Computed values

Sc6GeTe3Se2 [C2/m] by r²SCAN -> dip position in the reflection spectrum 430 nm, reflectivity at the dip 29 %
Sc<sub>2</sub>MoAg [P4/mmm] by r²SCAN -> mean atoms-in-molecules (AIM) basin volume for Sc 11.7 Å³, mean atoms-in-molecules (AIM) basin volume for Mo 26.6 Å³, mean atoms-in-molecules (AIM) basin volume for Ag 26.3 Å³
Ba<sub>2</sub>BiPdO<sub>6</sub> [C2/m] by r²SCAN -> first-neighbor distance r(Pd–O) 1.96 Å, first-neighbor distance r(Bi–O) 2.05 Å, first-neighbor distance r(Ba–O) 2.63 Å
BaPd<sub>2</sub>Zn<sub>5</sub> [Immm] by r²SCAN -> unsigned quadrupole coupling constant (QCC) of Pd 32.4 MHz, highest-frequency Pd NQR line 9.15 MHz
SrY5S6 [C2/m] by r²SCAN -> ħω_p (intraband, unscreened) 4.93 eV, lowest of the three principal unscreened plasma energies 4.50 eV, first (lowest) plasmon energy 2.75 eV, transparency bandwidth above the plasmon resonance 1.36 eV, LSPR quality factor −ε′/ε″ (λ = 633 nm) 3.9, solar absorptance α<sub>s</sub> (opaque) 26 %
RbLiHfO3 [Cmcm] by r²SCAN -> conduction-band effective mass along c 0.47 m0, conduction-band effective mass along a 0.74 m0
RbCuCdSe<sub>2</sub> [Cmme] by r2SCAN+rVV10 -> V<sub>zz</sub>(Rb) 1.83 ×10²¹ V/m², asymmetry parameter η of the Rb EFG tensor 0.47, unsigned quadrupole coupling constant (QCC) of Rb 5.92 MHz, highest-frequency Rb NQR line 3.07 MHz, V<sub>zz</sub>(Cu) -9.79 ×10²¹ V/m², asymmetry parameter η of the Cu EFG tensor 0.36
KZnSb [P6<sub>3</sub>/mmc] by r2SCAN+rVV10 -> bulk modulus 30 GPa